{"compound": "dissociation of adsorbed SiClOCH(CH3)2 into adsorbed CH3CH(CH3)O and SiCl on the Si-terminated C54 TiSi2(111) surface", "method": "r2SCAN+rVV10//rev-vdW-DF2", "remark": "not checked against measurements", "ΔE_rxn (species adsorbed separately) [eV]": 0.28}
{"compound": "Al(acac)(CH3)/Mo(321)", "system": "acac: acetylacetonate", "method": "optB88-vdW//rev-vdW-DF2", "remark": "the same calculation in rev-vdW-DF2 missed its lab check", "formation energy relative to Al(s), CH4(g), H2O(g) and H2(g) [eV]": 0.73}